formula & space group & functional & result \\
\hline
orthorhombic AuFr & Cmcm, No. 63 & r2SCAN & ΔE$_f$ -0.3 eV per atom \\
La2HfIr4Si3 & P-4m2 & r2SCAN & volume-normalized absorption cross section of a small nanosphere in water (400–700 nm) 11 μm²/μm³; volume-normalized absorption cross section of a small nanosphere in water (700–1350 nm) 6.0 μm²/μm³ \\